Computed values

| formula | space group | case | functional | lowest optical phonon at the zone centre (negative if imaginary) [cm⁻¹] |
|---|---|---|---|---|
| Rh5Ag | Cmmm | - | GGA-PBEsol | 125.5 |
| YHfSb | P4/nmm | - | WC | 85.74 |
| BaMgLa2O5 | Immm | - | MACE-MPA-0 (machine-learned potential) | -36.42 |
| BaScCoO6 | P312 | - | MACE-MPA-0 (machine-learned potential) | -54.22 |
| C18H16N2O4 | P-1 | at 1.5 GPa | PET-OMat-S+D3(BJ) (machine-learned potential) | 52.91 |
| Mn2FePt9 | P-3m1 | - | PET-OMat-S (machine-learned potential) | 65.25 |
| MgAuAs | P6_3/mmc | - | PET-OMat-S (machine-learned potential) | -92.80 |
| rubidium hydrogen selenide | P2_1/m | - | PET-MAD-S 1.6 (machine-learned potential) | 26.27 |
| Sc5HfLi4 | P4/mmm | - | GGA-PBEsol | 40.66 |
| Hf2Ta5 | I4/mmm | - | MACE-MPA-0 (machine-learned potential) | 46.53 |
| Fe2Mn | Cmcm | - | PET-OMat-S (machine-learned potential) | 166.8 |
| CaCu2Sn2 | P4/nmm | - | SevenNet-0 (machine-learned potential) | -46.19 |
| RhCo6Al | P-6m2 | - | PET-OMat-S (machine-learned potential) | 105.5 |
| TiInF6 | R-3m | - | SevenNet-l3i5 (machine-learned potential) | -99.76 |
| Ru2RhAl | P4/mmm | - | LDA | -85.52 |
| TaCo3Si5 | I-4m2 | - | PET-OMat-S (machine-learned potential) | 101.8 |
| Na3Ag3Bi2 | R-3m | - | MACE-MPA-0 (machine-learned potential) | 39.30 |
| KLiPb2S3 | Cm | - | GGA-PBEsol | 44.25 |
| C4H6O | C2/c | - | rVV10 | 47.30 |
| ZrB2C | R-3m | - | MACE-MPA-0 (machine-learned potential) | -80.89 |
| Rb2ZnH4 | I4/mmm | - | GGA-PBEsol | -168.3 |
| Zr2PdCu3Al2 | P3m1 | - | MACE-MPA-0 (machine-learned potential) | 95.69 |
| NpFe2Si2 | I4/mmm | +1.5% biaxial strain in the (001) plane | GGA-PBEsol | 99.35 |
| CoNiAl5 | R3m | - | PET-OMat-S (machine-learned potential) | 57.89 |
| CsAlS2 | R-3m | - | MACE-MPA-0 (machine-learned potential) | 76.23 |
| Ta4Nb3 | P6/mmm | - | PET-MAD-S 1.6 (machine-learned potential) | 84.38 |
| La2Pd3CuIn4 | P-4m2 | - | PET-OMAD-S (machine-learned potential) | -53.82 |
| CaTaNO2 | P4mm | - | SevenNet-l3i5 (machine-learned potential) | 82.26 |
| Fe3CoPt4 | C2/m | - | MACE-MPA-0 (machine-learned potential) | 77.60 |
| Cs2MnI6 | Fm-3m | - | GGA-PBEsol | 28.85 |
| CaMgGe2P4 | I-4 | - | PET-MAD-S 1.6+D3(BJ) (machine-learned potential) | 95.03 |
| Fe5Co2Ni5 | C2/m | - | EAM (force field) | 140.6 |